First-principles data

ZnTe in P6422 / HSEsol / computed band-gap energy: 1.23 eV [expt.: ZnTe (phase not stated): band gap 2.26 eV (300 K, direct; zincblende and wurtzite not distinguished)]